Calculated properties

| Crystal | Case | Functional | Remark | Core-level Zr 3d5/2 binding-energy shift (relative to the substrate's own line) [eV] |
|---|---|---|---|---|
| bare, unpassivated (-111) surface of the monoclinic polymorph of ZrO2 | surface Zr atom (bonded to 6 O, and to C of the adsorbate; 1.3 Å below the adsorbate-free surface's top heavy atom; one of 3 alike) beside intact adsorbed MgCp2, θ = 0.75 nm⁻² | HSE06 ΔSCF on r2SCAN+rVV10 geometries | its lab check passed, but had no case like this; partly dissociated, with a bond stretched by over 18%; less sure for a transition metal in a compound | 0.01 |